Computed values

PBEsol predicts that triclinic SeTe (P1, #1) (remark: doubtful: the gap is so narrow that the bands may be crossed or inverted) has a calculated smallest direct gap of 0.096 eV. In experiments on Se0.5Te0.5 (alloy, P3121), the optical gap is 0.75 eV (approximate, nominal composition, optical absorption).
HSE06 predicts that MgS (P63mc) (started as P63mc) has a calculated smallest direct gap of 4.534 eV.
PBEsol gives KRbSe2O8F2 (P1) (-1% biaxial strain in the (010) plane) a calculated smallest direct gap of 3.036 eV.
HSE06 gives InHF2 (P63/mmc) a calculated smallest direct gap of 4.370 eV, a hole mass (harmonic mean over directions) of 2.165 m_e, a shear modulus (Hill average) of 3.22 GPa, a Young's modulus (Hill average) of 9.17 GPa, an elastic constant C11 of 24.78 GPa and an elastic constant C12 of 17.17 GPa.
HSE06 predicts that 21H-CSi (biaxially strained by -1.5% in the (0001) plane) has a calculated smallest direct gap of 3.709 eV. Experimentally, unstrained CSi (3C, F-43m) has a smallest direct gap of 6.0 eV (298 K).
HSE06 gives monoclinic Al4As2CdP2S (Pm, #6) (biaxially strained by -0.75% in the (001) plane) a calculated smallest direct gap of 2.300 eV, an energy relative to the unstrained cell of 1.377 meV/atom and a mean in-plane stress, positive in tension of -1.272 GPa.
r2SCAN gives rhombohedral CdPbTe2 (R3m, #160) a calculated smallest direct gap of 1.665 eV.
HSE06+D3 predicts that rhombohedral S8TiZr3 (R-3m, #166) (1 GPa) has a calculated smallest direct gap of 1.228 eV.